orthorhombic Ga2B3P5 (space group #44) (-1.2% uniaxial strain along [001]) was studied in r²SCAN (remark: doubtful), where its harmonic mean of the directional hole effective masses equals 0.271 mₑ.